The reaction Mn* + 2 Cl* + H2O(g) → Mn vacancy + MnCl(OH)(g) + HCl(g) at a top Mn atom (originally bonded to 5 Cl) on MnCl₂(10-14) slab (periodic surface cell, 1.58 nm² in area) was studied in RPBE//r²SCAN+rVV10 (remark: r2SCAN+rVV10 missed its lab check on which materials etch), where its overall reaction energy per atom removed equals 1.89 eV.

The etch reaction CuI(s) + 2 PMe3(g) → CuI(PMe3)2(g) of bulk CuI (F-43m) was studied in ωB97M-V//r²SCAN+rVV10 (remark: only r2SCAN+rVV10 has a lab check's verdict), where its overall reaction energy per atom removed equals -0.54 eV.

Within r²SCAN+rVV10, the etch reaction LiF(s) + 2 N2H4(g) → LiF(N2H4)2(g) of bulk LiF (Fm-3m) is found to have an overall reaction energy per atom removed of 1.02 eV.

The reaction Zr* + 4 F* + 3 SiI4(g) → Zr vacancy + ZrFI3(g) + 3 SiFI3(g) at a top Zr atom (originally bonded to 6 F) on β-ZrF₄(-111) slab (periodic surface cell, 1.80 nm² in area) was studied in RPBE//r²SCAN+rVV10 (remark: r2SCAN+rVV10 missed its lab check on which materials etch), where its overall reaction energy per atom removed equals 0.14 eV.

Within rev-vdW-DF2//r²SCAN+rVV10, the reaction Ga* + 3 HCl(g) + CH3CN(g) → Ga vacancy holding 3 H + GaCl3(CH3CN)(g) at a top Ga atom (originally bonded to 3 O) on bare β-Ga2O3(010) (1.37 nm² cell) (remark: not checked against measurements; the surface is metastable, as it has a lower form) is found to have an overall reaction energy per atom removed of -4.55 eV.

Within RPBE//r²SCAN+rVV10, the reaction Cu* + 2 Cl* + 2 PF3(g) → Cu vacancy + CuCl2(PF3)2(g) at a top Cu atom (originally bonded to 4 Cl) on CuCl₂(001) slab (periodic surface cell, 1.67 nm² in area) (remark: not checked against measurements; a lower magnetic state may exist; its electronic state is in doubt) is found to have an overall reaction energy per atom removed of 0.92 eV.

Within r²SCAN+rVV10, the reaction Al* + 3 F* + 2 Hhfac(g) → Al vacancy + AlF(hfac)2(g) + 2 HF(g) at a top Al atom (originally bonded to 6 F) on six-coordinate site of α-AlF₃(01-12) (periodic surface cell, 1.92 nm² in area) (remark: this method missed its lab check on which materials etch) is found to have an overall reaction energy per atom removed of 4.69 eV.

Within RPBE//r²SCAN+rVV10, the etch reaction SnF4(s) + 3 Hacnac(g) → SnF(acnac)3(g) + 3 HF(g) (acnac = 4-iminopent-2-en-2-olate) of bulk SnF4 (I4/mmm) (remark: only r2SCAN+rVV10 has a lab check's verdict) is found to have an overall reaction energy per atom removed of 1.24 eV.

The reaction Al* + 3 F* + 2 N2H4(g) → Al vacancy + AlF3(N2H4)2(g) at a top Al atom (originally bonded to 3 F and 3 O) on fluorine-passivated α-Al₂O₃(0001) with 10.2 fluorine atoms per nm² (reconstructed surface, 1.37 nm² cell) was studied in r²SCAN+rVV10 (remark: not checked against measurements; the surface has many rebuilt forms, and lower ones may exist), where its overall reaction energy per atom removed equals 1.77 eV.

Within RPBE//r²SCAN+rVV10, the reaction Mg* + 2 F* + H(Me2amd)(g) → Mg vacancy + MgF(Me2amd)(g) + HF(g) (Me2amd = N,N'-dimethylacetamidinate) at a top Mg atom (originally bonded to 5 F) on MgF₂(110) slab (periodic surface cell, 1.58 nm² in area) (remark: r2SCAN+rVV10 missed its lab check on which materials etch) is found to have an overall reaction energy per atom removed of 4.42 eV.

Within ωB97M-V//r²SCAN+rVV10, the etch reaction LaCl3(s) + 3 H(Me2amd)(g) → La(Me2amd)3(g) + 3 HCl(g) (Me2amd = N,N'-dimethylacetamidinate) of bulk solid phase of LaCl₃ (P63/m) (remark: only r2SCAN+rVV10 has a lab check's verdict) is found to have an overall reaction energy per atom removed of 5.32 eV.

The etch reaction LaF3(s) + 2 CH3SH(g) → LaF(SCH3)2(g) + 2 HF(g) of bulk LaF3 (P-3c1) was studied in rev-vdW-DF2//r²SCAN+rVV10 (remark: only r2SCAN+rVV10 has a lab check's verdict), where its overall reaction energy per atom removed equals 5.85 eV.